Simulation summary

Compound & Case & Method & Nuclear quadrupole coupling constant of ¹¹B [MHz] & EFG asymmetry parameter η & N↑ − N↓ in the atom's Voronoi cell [electrons] & net s-electron spin within the atom's projector augmented-wave sphere [electrons] & N_p↑ − N_p↓ in the atom's PAW sphere [electrons] \\
\hline
zinc-blende BN & nearest-neighbor O_N–C_B pair, charge -1, spin 1/2, about Cs symmetry, nucleus: B with 1 O at 1.52 Å, 2 N at 1.57 Å and 1 C at 1.58 Å, 1.58 Å from the atom with the most spin & hybrid DFT (HSE06) & -1.66 & 0.63 & -0.005 & -0.003 & -0.013 \\